First-principles data

- polar orthorhombic ZrO2(100), 10.5 Å film: HSE06@PBE theoretical band gap 5.45 eV; vs observed: ZrO2 (phase not stated): band gap 5.8 eV (gate oxide)
- ruthenium nickel silicide RuNiSi2 (space group P21): PBEsol (remark: without LO-TO splitting) highest zone-center phonon frequency 440 cm-1
- LaCoAl4 intermetallic (space group Pmma): PBEsol density of states within about 0.4 eV of the Fermi level 0.300 states/eV per atom
- monoclinic GaAlO3(100), 11.8 Å film: rSCAN ionization energy 7.56 eV